First-principles data

Calculations on the O self-interstitial in monoclinic hafnium oxide [P21/c] (total magnetic moment 1 μB for q = -1 and 0 μB for q = -2) with r2SCAN (remark: one charge is never the lowest (negative U); from an extrapolated curve; such barriers missed their lab check, and real ones can be far lower) yield a ΔE_b for electron capture, q = -1 (classical, from potential energy curves along the configuration coordinate) of 0.27 eV and a Marcus barrier for electron capture in charge state -1 of 0.45 eV.